Within r2SCAN ΔSCF, the metal atom (of those within 4 Å) whose 1s level changes most at interstitial H (charge +1) in non-crystalline InGaZnO<sub>4</sub> formed by cooling at 3 kelvin per picosecond (remark: not checked against measurements; a learned potential made the glass; most sites include a lasting rearrangement of the glass) is found to have a scatter (1σ) of the core-level Zn 2p binding-energy shift (over 6 sites where that is Zn) of 0.36 eV.

Within r2SCAN ΔSCF, a metal with a share of the trapped electrons at an O vacancy holding one H (charge -1; with two electrons trapped on metals) in amorphous In-Zn oxide (In:Zn = 1:5) (remark: not checked against measurements; a learned potential made the glass; most sites may ionize in a larger cell; most sites are probably less stable than at charge +1) is found to have a scatter (1σ) of the core-level Zn 2p binding-energy shift (over 6 sites where that is Zn) of 0.34 eV.